compound; system; method; remark; log10 θ_eq of the intact molecule at 250 °C, neglecting reactions
W(110) (clean surface); "tetrakis(dimethylamido)hafnium adsorbed on a full inhibitor layer of HCOOH (bound by HCOOH → CHO2* + ½ H2; 7.4 per nm²), less one molecule per cell,, 1.48 nm² surface unit cell, gas-phase pressure of 10 Pa"; transition-state theory on r²SCAN+rVV10; "not checked against measurements; a better pose may have been missed; with estimated vibrations"; -7.0
amorphous Al2O3 with 7.2 OH/nm²; "bis(ethylbenzene)molybdenum adsorbed on a full inhibitor layer of bis(dimethylamino)dimethylsilane (bound by SiMe2(NMe2)2 + H* → SiC4H12N* + C2H7N; 1.8 per nm²), 1.11 nm² surface unit cell, gas-phase pressure of 10 Pa"; transition-state theory on HSE06-D3(BJ)//r²SCAN+rVV10; "not checked against measurements; crowded by its periodic images; one patch of a glass that a learned potential made; the slab has a lower form; with estimated vibrations"; -7.0
amorphous SiO2 with 4.1 OH/nm²; "tricarbonyl(trimethylenemethane)ruthenium adsorbed on a full inhibitor layer of (tert-butyl)(dimethylamino)dimethylsilane (bound by SiMe2(tBu)(NMe2) + H* → SiC6H15* + C2H7N; 2.1 per nm²), less one molecule per cell,, 1.45 nm² surface unit cell, gas-phase pressure of 10 Pa"; transition-state theory on r²SCAN+rVV10; "not checked against measurements; one patch of a glass that a learned potential made; the slab has a lower form; with estimated vibrations"; -8.1
a-Si3N4 (4.3 NH2/nm², 4.3 NH/nm²) after the reaction N-H* + WCl5 → N-WCl4* + HCl; H2 adsorbed, 1.16 nm² surface unit cell, gas-phase pressure of 10 Pa; transition-state theory on rev-vdW-DF2//r²SCAN+rVV10; "not checked against measurements; one patch of a glass that a learned potential made; the slab has a lower form"; -8.4
bare Ru(0001); acetic acid adsorbed, 1.01 nm² cell, gas at 10 Pa; transition-state theory on optB88-vdW//r²SCAN+rVV10; not checked against measurements; -3.7
a-TiO2 substrate with 4.1 OH per nm² after the Ru(PhEt)(Et-chd) precursor has reacted with a surface O-H group to give bound O-Ru(PhEt)(Et-chd·H); H2 adsorbed, 1.46 nm² surface unit cell, gas-phase pressure of 10 Pa; transition-state theory on optB88-vdW//r²SCAN+rVV10; "not checked against measurements; one patch of a glass that a learned potential made; the precursor's own reaction is doubtful"; -7.0
Cu(111) (clean surface); "dichlorobis(cyclopentadienyl)hafnium adsorbed on a full inhibitor layer of acetylacetone (enol) (bound by Hacac → C5H7O2* + ½ H2; 2.7 per nm²), less one molecule per cell,, 1.48 nm² surface unit cell, gas-phase pressure of 10 Pa"; transition-state theory on optB88-vdW//r²SCAN+rVV10; "not checked against measurements; the inhibitors move aside, over an unknown barrier; with estimated vibrations"; -3.3
chlorinated monoclinic HfO2(-111), with 2.3 terminal Cl and 6.9 bridging Cl per nm²; (dimethylamino)trimethylsilane adsorbed, 1.31 nm² cell, gas at 10 Pa; transition-state theory on r²SCAN+rVV10; "not checked against measurements; includes the strain of a crowded layer"; -9.1